Computed values

At the r2SCAN+rVV10 level, rock-salt CaTe shows a κph,a (300 K, r2SCAN BTE) of 11.62 W/m·K, a b-axis κl at room temperature obtained by solving the BTE with the r²SCAN functional of 11.62 W/m·K, a κL,c(300 K) from DFT (r2SCAN) + phonon BTE of 11.62 W/m·K, a Λ50 at room temperature (phonon BTE, r2SCAN) of 49.5 nm, a κL (avg., isotopically pure, 300 K, r2SCAN-BTE) of 12.13 W/m·K and a 4-phonon to total scattering rate ratio for heat-carrying modes (phonon BTE, r2SCAN, 300 K) of 12.8 %.
At the r2SCAN+rVV10 level, ZnSnSbP (Cc) shows a volume of 26.3 Å3/atom.